At the HSE06 on r2SCAN geometries level, an O atom (bonded to 2 In, 1 Ga and 1 Zn; 3.18 Å from the defect) at an O vacancy (charge 0; the missing O was bonded to 2 Ga and 1 Zn; nearest metals Zn at 1.4 Å, Ga at 1.6 Å, Ga at 2.6 Å, Ga at 3.2 Å and Zn at 3.5 Å) in amorphous InGaZnO4 quenched at 3 K/ps (remark: such values missed their lab check; a learned potential made the glass; the sign means little, as η is near 1) shows a ¹⁷O quadrupole coupling constant (C_Q) of 3.12 MHz.